DFT results

Calculations on orthorhombic ordered In0.75Ga0.25As0.5Sb0.5 (#42) (under biaxial strain of +1.5% in the (001) plane) with DFT-LDA yield an elastic strain energy of 3.019 meV/atom and an average in-plane normal stress (+ tensile, − compressive) of 1.071 GPa.

Calculations on rhombohedral CuScO2 (under biaxial strain of +3% in the (0001) plane) with CHGNet 0.3.0 (machine-learned potential) yield an elastic strain energy of 12.56 meV/atom and an average in-plane normal stress (+ tensile, − compressive) of 4.800 GPa.

Calculations on β-V2Zn2O7 (strained +5.4% in shear between [010] and [100]) with PET-OMat-S (machine-learned potential) yield an elastic strain energy of -6.497 meV/atom and a τ_shear of -0.431 GPa.

Calculations on monoclinic Cu4PtCo3 (#10) (under biaxial strain of +1.6% in the (001) plane) with EAM (force field) yield an elastic strain energy of 2.168 meV/atom and an average in-plane normal stress (+ tensile, − compressive) of 1.781 GPa.

Calculations on tetragonal Ga2Ti2Fe (#127) (under biaxial strain of +3% in the (001) plane) with DFT (PBEsol) (remark: doubtful) yield an elastic strain energy of 15.92 meV/atom.

Calculations on tetragonal Li10SiP2Se12 (#105) (+1% [100] uniaxial strain) with PET-OMat-S (machine-learned potential) yield an elastic strain energy of 0.188 meV/atom and an applied uniaxial stress (σ > 0 for tension) of 0.259 GPa.

Calculations on tetragonal Zn8Pt (#139) (under biaxial strain of +1% in the (001) plane) with MACE-MPA-0 (machine-learned potential) yield an elastic strain energy of 0.951 meV/atom and an average in-plane normal stress (+ tensile, − compressive) of 1.019 GPa.

With rev-vdW-DF2, we obtain for monoclinic HfSe3 (#11) (+1.5% [010] uniaxial strain) an elastic strain energy of 1.796 meV/atom and an applied uniaxial stress (σ > 0 for tension) of 1.759 GPa.

Calculations on rhombohedral Cr4V3 (#148) (+0.5% [0001] uniaxial strain) with MACE-MPA-0 (machine-learned potential) yield an elastic strain energy of 0.172 meV/atom and an applied uniaxial stress (σ > 0 for tension) of 0.888 GPa.

Calculations on rhombohedral MgGeO3 (#146) (under biaxial strain of -2.4% in the (0001) plane) with DFT (PBEsol) yield an elastic strain energy of 15.48 meV/atom and an average in-plane normal stress (+ tensile, − compressive) of -10.71 GPa.

With rev-vdW-DF2, we obtain for orthorhombic InScTe3 (#36) (-4.5% [100] uniaxial strain, lateral dimensions fixed) an elastic strain energy of 13.08 meV/atom and an applied uniaxial stress (σ > 0 for tension) of -2.916 GPa.

Calculations on tetragonal GaCu8 (#139) (+2% [001] uniaxial strain, lateral dimensions fixed) with PET-OMat-S (machine-learned potential) yield an elastic strain energy of 2.410 meV/atom and an applied uniaxial stress (σ > 0 for tension) of 3.128 GPa.